Computed values

## CuAl4Sb3Te2 [I-4m2]
DD-r²SCANH with spin-orbit coupling results
calculated band gap Eg: 1.49 eV

## LiAgBeF₄ [I-4, no. 82]
HSE results
calculated band gap Eg: 4.96 eV

## skutterudite RhAs₃
HSE results
calculated band gap Eg: 0.07 eV

## OsReO₆ [P4/mmm, no. 123]
r²SCAN results
calculated band gap Eg: 0.07 eV

## LiLuC [F-43m, no. 216], start: r²SCAN
GW (G0W0 from r²SCAN) results
calculated band gap Eg: 1.41 eV

## YSbSe [P4/nmm]
rev-vdW-DF2 results
calculated band gap Eg: 0.00 eV

## RbSnCl₃ [P2₁/m, no. 11]
HSE results
calculated band gap Eg: 3.75 eV

## CdI₂ [P4₂/nmc, no. 137]
HSE results
calculated band gap Eg: 3.08 eV
lab value: CdI2 (phase not stated): band gap = 3.1 eV (bulk)

## ThSiI [P-3m1, no. 164]
r²SCAN+rVV10 results
calculated band gap Eg: 0.00 eV

## Ba₃InS₄Cl [I4/mcm, no. 140]
HSE results
calculated band gap Eg: 3.85 eV

## K2MgH4 [I4/mmm]
DD-RSH-CAM results
calculated band gap Eg: 6.15 eV

## CdClF [Pnma, no. 62]
HSE results
calculated band gap Eg: 4.46 eV